* orthorhombic MnIrP in Pnma, no. 62: r2SCAN meta-GGA net magnetization 1.18 Bohr magnetons per atom
* monoclinic RbCoNpSe3 in P21/m, no. 11: r2SCAN+rVV10 net magnetization 0.03 Bohr magnetons per atom
* LaSc2Pd in P4/mmm: r2SCAN meta-GGA net magnetization 0.00 Bohr magnetons per atom
* monoclinic MgRh2Pt8 in C2/m, no. 12: r2SCAN meta-GGA net magnetization 0.14 Bohr magnetons per atom
* tetragonal VNi14Ga in P4/mmm, no. 123: r2SCAN meta-GGA net magnetization 0.41 Bohr magnetons per atom
* tetragonal Cs2RbMn2Br7 in I4/mmm, no. 139: r2SCAN+U+rVV10 net magnetization 0.00 Bohr magnetons per atom
* hexagonal NbNiGa in P-6m2, no. 187: r2SCAN meta-GGA net magnetization 0.00 Bohr magnetons per atom
* rhombohedral Ti13Rh8Al9 in R3m, no. 160: r2SCAN meta-GGA net magnetization 0.01 Bohr magnetons per atom